amorphous In-Ga oxide (In:Ga = 2:1), In atom (bonded to 5 O; to 6 O without the defect; 2.68 Å from the defect) at an O vacancy (charge +2; the missing O was bonded to 4 In; nearest metals In at 2.1 Å, In at 2.2 Å, In at 2.4 Å, In at 2.7 Å and In at 3.2 Å) by DFT (r2SCAN) (remark: not checked against measurements; a learned potential made the glass; without the cell's charged background, about 0.2 eV higher per unit of positive charge; with the core hole its sign may differ) -> In 1s binding energy shift in the initial-state approximation, relative to the In mean in the pristine film -0.30 eV, initial-state In 1s core-level shift (CLS) from the same atom's binding energy in the pristine structure -0.18 eV
amorphous In-Ga-Zn oxide (In:Ga:Zn = 3:2:1), In atom (with a share of the trapped electrons; neighbours O at 2.16, 2.18, 2.22, 2.33 and 2.50 Å; nearest metal In at 2.90 Å; 1.94 Å from the defect) at an O vacancy (charge 0; the missing O was bonded to 3 In; nearest metals In at 1.9 Å, In at 1.9 Å, In at 2.5 Å, In at 3.0 Å and Ga at 3.4 Å) by DFT (r2SCAN) (remark: not checked against measurements; a learned potential made the glass; with the core hole its sign may differ) -> In 1s binding energy shift in the initial-state approximation, relative to the In mean in the pristine film 0.24 eV, initial-state In 1s core-level shift (CLS) from the same atom's binding energy in the pristine structure 0.40 eV
a-InGaZnO4, In atom (bonded to 6 O; 3.31 Å from the defect) at an O vacancy (charge +2; the missing O was bonded to 3 In; nearest metals In at 2.1 Å, In at 2.2 Å, In at 2.4 Å, Ga at 3.2 Å and In at 3.3 Å) by DFT (r2SCAN) (remark: not checked against measurements; a learned potential made the glass; without the cell's charged background, about 0.2 eV higher per unit of positive charge; with the core hole its sign may differ) -> In 1s binding energy shift in the initial-state approximation, relative to the In mean in the pristine film 0.22 eV, initial-state In 1s core-level shift (CLS) from the same atom's binding energy in the pristine structure -0.01 eV
a-InZnO (In:Zn = 2:1), In atom (bonded to 6 O; 3.61 Å from the defect) at an O vacancy (charge +2; the missing O was bonded to 3 In; nearest metals In at 2.3 Å, In at 2.7 Å, In at 2.8 Å, Zn at 2.9 Å and Zn at 3.0 Å) by DFT (r2SCAN) (remark: not checked against measurements; a learned potential made the glass; includes a lasting rearrangement of the glass; without the cell's charged background, about 0.2 eV higher per unit of positive charge; with the core hole its sign may differ) -> In 1s binding energy shift in the initial-state approximation, relative to the In mean in the pristine film -0.09 eV, initial-state In 1s core-level shift (CLS) from the same atom's binding energy in the pristine structure 0.18 eV
amorphous In-Zn oxide (In:Zn = 5:1), In atom (bonded to 6 O; 3.26 Å from the defect) at interstitial H (charge -1; as a hydroxyl; nearest metals Zn at 2.5 Å, In at 2.7 Å, In at 2.9 Å, In at 2.9 Å and In at 3.1 Å) by DFT (r2SCAN) (remark: not checked against measurements; a learned potential made the glass; it may ionize in a larger cell; metals trap two of the electrons, and in HSE06 such forms are almost never as stable as charge +1; includes a lasting rearrangement of the glass; without the cell's charged background, about 0.2 eV higher per unit of positive charge; with the core hole its sign may differ) -> In 1s binding energy shift in the initial-state approximation, relative to the In mean in the pristine film -0.30 eV, initial-state In 1s core-level shift (CLS) from the same atom's binding energy in the pristine structure 0.09 eV
a-InGaZnO (In:Ga:Zn = 4:2:3), In atom (bonded to 6 O; 3.96 Å from the defect) at an O vacancy with one H 3.5 Å away (charge -1; as H on metal; the missing O was bonded to 3 In and 1 Zn; the metals nearest to the vacant site are In at 1.9 Å, In at 2.2 Å, In at 2.2 Å, In at 2.4 Å and Zn at 2.9 Å) by DFT (r2SCAN) (remark: not checked against measurements; a learned potential made the glass; it may ionize in a larger cell; metals trap two of the electrons, and in HSE06 such forms are almost never as stable as charge +1; without the cell's charged background, about 0.2 eV higher per unit of positive charge; with the core hole its sign may differ) -> In 1s binding energy shift in the initial-state approximation, relative to the In mean in the pristine film -0.07 eV, initial-state In 1s core-level shift (CLS) from the same atom's binding energy in the pristine structure -0.10 eV
a-InGaZnO (In:Ga:Zn = 3:1:1), In atom (bonded to 6 O; 3.60 Å from the defect) at interstitial H (charge -1; as H on metal; nearest metals Zn at 1.6 Å, In at 2.0 Å, In at 2.7 Å, Ga at 3.1 Å and In at 3.4 Å) by DFT (r2SCAN) (remark: not checked against measurements; a learned potential made the glass; usually not the lowest form at this charge; without the cell's charged background, about 0.2 eV higher per unit of positive charge; with the core hole its sign may differ) -> In 1s binding energy shift in the initial-state approximation, relative to the In mean in the pristine film 0.43 eV, initial-state In 1s core-level shift (CLS) from the same atom's binding energy in the pristine structure -0.02 eV
a-InZnO (In:Zn = 1:5), In atom (bonded to 5 O; 2.49 Å from the defect) at an O vacancy holding one H (charge -1; as H on metal; the missing O was bonded to 2 In and 2 Zn; nearest metals Zn at 1.8 Å, Zn at 2.0 Å, In at 2.3 Å, In at 2.7 Å and Zn at 3.4 Å) by DFT (r2SCAN) (remark: not checked against measurements; a learned potential made the glass; it may ionize in a larger cell; metals trap two of the electrons, and in HSE06 such forms are almost never as stable as charge +1; without the cell's charged background, about 0.2 eV higher per unit of positive charge; with the core hole its sign may differ) -> In 1s binding energy shift in the initial-state approximation, relative to the In mean in the pristine film 0.44 eV, initial-state In 1s core-level shift (CLS) from the same atom's binding energy in the pristine structure 0.13 eV
a-InGaZnO (In:Ga:Zn = 1:4:1), In atom (bonded to 6 O; 2.71 Å from the defect) at interstitial H (charge -1; as a hydroxyl; nearest metals Ga at 2.5 Å, Zn at 2.7 Å, In at 2.7 Å, Ga at 3.0 Å and In at 3.0 Å) by DFT (r2SCAN) (remark: not checked against measurements; a learned potential made the glass; it may ionize in a larger cell; metals trap two of the electrons, and in HSE06 such forms are almost never as stable as charge +1; includes a lasting rearrangement of the glass; without the cell's charged background, about 0.2 eV higher per unit of positive charge; with the core hole its sign may differ) -> In 1s binding energy shift in the initial-state approximation, relative to the In mean in the pristine film -0.40 eV, initial-state In 1s core-level shift (CLS) from the same atom's binding energy in the pristine structure -0.10 eV
a-InGaZnO (In:Ga:Zn = 4:1:1), In atom (bonded to 5 O; 3.11 Å from the defect) at an O vacancy holding two H (charge +2; as one H on metal and a hydroxyl; the missing O was bonded to 3 In; nearest metals In at 2.1 Å, In at 2.1 Å, In at 2.2 Å, In at 3.0 Å and In at 3.5 Å) by DFT (r2SCAN) (remark: not checked against measurements; a learned potential made the glass; the structure isn't a minimum in HSE06; without the cell's charged background, about 0.2 eV higher per unit of positive charge; with the core hole its sign may differ) -> In 1s binding energy shift in the initial-state approximation, relative to the In mean in the pristine film 0.59 eV, initial-state In 1s core-level shift (CLS) from the same atom's binding energy in the pristine structure 0.16 eV
a-InGaO (In:Ga = 3:1), In atom (bonded to 6 O; 3.67 Å from the defect) at an O vacancy with one H 3.6 Å away (charge -1; as H on metal; the missing O was bonded to 3 In and 1 Ga; the metals nearest to the vacant site are Ga at 1.3 Å, In at 1.7 Å, In at 2.6 Å, In at 2.6 Å and In at 3.7 Å) by DFT (r2SCAN) (remark: not checked against measurements; a learned potential made the glass; metals trap two of the electrons, and in HSE06 such forms are almost never as stable as charge +1; without the cell's charged background, about 0.2 eV higher per unit of positive charge; with the core hole its sign may differ) -> In 1s binding energy shift in the initial-state approximation, relative to the In mean in the pristine film -0.26 eV, initial-state In 1s core-level shift (CLS) from the same atom's binding energy in the pristine structure 0.07 eV
amorphous In-Ga-Zn oxide (In:Ga:Zn = 10:1:1), In atom (bonded to 6 O; 3.59 Å from the defect) at an O vacancy holding two H (charge 0; as two H on metals; the missing O was bonded to 2 In and 1 Ga; nearest metals In at 1.8 Å, In at 2.1 Å, Ga at 2.9 Å, In at 3.2 Å and In at 3.5 Å) by DFT (r2SCAN) (remark: not checked against measurements; a learned potential made the glass; with the core hole its sign may differ) -> In 1s binding energy shift in the initial-state approximation, relative to the In mean in the pristine film 0.21 eV, initial-state In 1s core-level shift (CLS) from the same atom's binding energy in the pristine structure 0.04 eV